Hf1 Ir6 Sn1 (P4/mmm) | PBEsol+SOC | density of states within about 0.2 eV of the Fermi level 0.745 states/eV per atom